{"compound": "AlSb (aluminium antimonide)", "system": "(110)-oriented surface, 11.0-Å-thick slab", "experimental value": "electron affinity = 3.65 eV (single crystal, (110) face, photoelectric threshold minus gap)", "method": "SCAN", "CBM depth below vacuum [eV]": 4.30}